Computed values

An O atom (bonded to 1 In, 1 Ga and 2 Zn; 3.88 Å from the defect) at an O vacancy holding one H (charge +1; as H on metal; the missing O was bonded to 2 Ga and 1 Zn; nearest metals Ga at 1.8 Å, Zn at 2.2 Å, Ga at 2.9 Å, Zn at 3.1 Å and Zn at 3.2 Å) in amorphous InGaZnO_x (In/Ga/Zn molar ratio 1/1/2) was studied in HSE06 on r2SCAN geometries (remark: such values missed their lab check; a learned potential made the glass; includes a lasting rearrangement of the glass), where its ¹⁷O quadrupolar coupling constant C_Q equals 5.24 MHz.